Calculated properties

Calculations on the point defect P_i in alpha-As2Se3 (with the pure elements as reservoirs) with rev-vdW-DF2 with HSE06 band edges (remark: a lower state may be missing; not checked against measurements) yield a formation energy with the Fermi level at midgap of 1.33 eV and a preferred defect charge q with the electron chemical potential at mid-gap of -1 e. Calculations on an O atom (bonded to 3 In and 1 Ga at 1.88 to 2.25 Å) in amorphous In-Ga-Zn oxide (In:Ga:Zn = 5:1:3) (defect-free, quenched sample 2) with LAK on r²SCAN geometries (remark: such values missed their lab check; a learned potential made the glass) yield a ¹⁷O QCC (C_Q) of 2.18 MHz. Calculations on an O atom (bonded to 1 In and 3 Zn at 1.96 to 2.10 Å) in amorphous oxide with a metal composition of In:Ga:Zn = 1:1:4 (defect-free, quenched sample 3) with HSE06 on r²SCAN geometries (remark: such values missed their lab check; a learned potential made the glass) yield a ¹⁷O QCC (C_Q) of -3.46 MHz. Calculations on anion dissociation (MoCl2Br⁻ → MoCl2⁻ + Br, gas phase) with ωB97M-V//ωB97X-D3(BJ) (remark: not checked against measurements) yield a ΔE of dissociation at 0 K of 3.49 eV.